Within r2SCAN, NiAl (Pm-3m) (under a constant hydrostatic pressure of 8 GPa, in tension along [100], other stresses relaxed, stress and strain counted from the hydrostatic state) (remark: past the first instability in r2SCAN) is found to have a smallest nickel–nickel separation at maximum stress between atoms that were neighbours at zero strain of 2.47 Å, a length of the longest original Ni–Ni bond at the stress maximum of 4.58 Å, a smallest aluminum–aluminum separation at maximum stress between atoms that were neighbours at zero strain of 2.47 Å, a length of the longest original Al–Al bond at the stress maximum of 4.58 Å, a minimum Ni–Al distance at maximum stress among atoms that are neighbors in the unstrained crystal of 2.88 Å and a length of the longest original Ni–Al bond at the stress maximum of 2.88 Å.

the Σ3 (112)[1-10] symmetric tilt grain boundary in fluorite NiSi2 was studied in r2SCAN, where its minimum Ni-Ni distance equals 2.53 Å, its closest Ni-Si approach equals 2.27 Å and its minimum Si-Si distance equals 2.40 Å.